We ran RPBE on an Au dopant on a Ni site (Au(Ni)) in alpha-nickel(II) sulfide [P6₃/mmc] (x_Au = 8.33%) and found that its density of electronic states g(E) within roughly 0.4 eV on either side of the Fermi level is 0.813 states/eV per atom.
Measurements on PbBa (Cmcm) find a formation enthalpy of -36 kcal/mol (298 K). We ran GGA-PBE on PbBa [Cmcm] and found that its ΔEf is -0.61 eV atom⁻¹.
Measurements on TaSi2 (P6222) find a formation enthalpy of -28.466 kcal/mol (298 K). When tantalum disilicide (TaSi₂) [I4/mmm] is calculated with GGA-PBEsol, the ΔEf is -0.51 eV atom⁻¹.
We ran LDA on the (112̄0) face of Pt₂Ti₂GeSi [R3m] (6.2-Å-thick slab) (remark: doubtful: it includes the strain energy of another functional's geometry) and found that its specific surface energy is 2.46 J/m2.
We ran SevenNet-l3i5+D3(BJ) (machine-learned potential) on RbK₂B₂Ta₃O₁₂ [Amm2] and found that its shear modulus (VRH average) is 61.76 GPa, its E_Hill is 163.6 GPa, its maximum phonon frequency at Γ (simulation cell) is 1290 cm⁻¹ and its K₃B₂Ta₃O₁₂–Rb₃B₂Ta₃O₁₂ mixing energy (P6̄2m endmembers as reference) is 0.219 meV/atom.
We ran WC on a (111) film of Mo (about 13 Å thick, with Au for the outermost Mo) and found that its density of electronic states g(E) within roughly 0.2 eV on either side of the Fermi level is 0.708 states/eV per atom.
When In substituting for Zn in ZnN2H4Se [P21] (1 in 4) is calculated with GGA-PBEsol, the theoretical largest gap near EF is 1.530 eV and the theoretical HOMO-LUMO energy gap ΔEHL is 0.000 eV.
We ran GGA-PBE on the (112̄0) face of rhombohedral perovskite lanthanum gallate (5.6-Å-thick slab) and found that its specific surface energy is 0.78 J/m2.
We ran GGA-PBE on Sb substituting for Pb in PbS [I4/mmm] (under -0.5% of biaxial strain in the (001) plane, 12.5% Sb) and found that its unit-cell parameter a is 4.228 Å, its c-axis length is 6.024 Å, its average distance from the impurity site to the 6 nearest atoms is 2.912 Å and its relative change in mean atomic volume is 0.139 %.
When a 2D slab of Pt₂SnS₂TeSe₃ is calculated with GGA-PBEsol, the ΔEf is -0.37 eV atom⁻¹.
We ran r²SCAN on a Se dopant on a N site (Se(N)) in zinc-blende aluminum nitride (sublattice concentration 1/27) (remark: doubtful) and found that its net μ_spin per cell is 0.335 μ_B and its maximum site-projected spin moment is 0.002 μ_B.
When a Cu dopant on a Ti site (Cu(Ti)) (site 1 of 2) in Ti₂ZrHfS₈ [Pm] (sublattice concentration 1/4) is calculated with PET-OMat-S (machine-learned potential), the ΔE_sub is 4.76 eV.
We ran GGA-PBE on the (112̄0) face of MoNbN₂ [P6̄m2] (8.8-Å-thick slab) and found that its workfunction is 4.11 eV.
When Bi₃SbS₂Te₄ [Cm] is calculated with optB88-vdW, the atomic volume is 32.8 Å^3/atom.
We ran PET-MAD-S 1.6 (machine-learned potential) on TiWGa6 [C2/m] and found that its shear modulus (VRH average) is 69.28 GPa, its E_Hill is 174.8 GPa, its VRH Poisson's ratio is 0.261, its polycrystalline longitudinal elastic wave velocity vl is 4.872 km/s, its transverse elastic wave velocity in the polycrystal is 2.769 km/s and its Debye temperature ΘD from the average sound velocity is 372.2 K.
When Hg₂Cd₃S₄Se [R3m] is calculated with GGA-PBE, the unit-cell parameter a is 4.249 Å and the c-axis length is 51.96 Å.